DFT results

According to r2SCAN, H interstitial defect in amorphous InGaZnO$_4$, cooling rate = 3 K/ps (charge -1, with H bonded to Zn at 1.59 Å, Ga at 1.74 Å, and 2.36 Å from the nearest O) (remark: a learned potential made the glass; this method's wavenumbers just missed their lab check) has a highest harmonic wavenumber of H of 1904 cm-1 and a Bader charge of H of -0.45 e.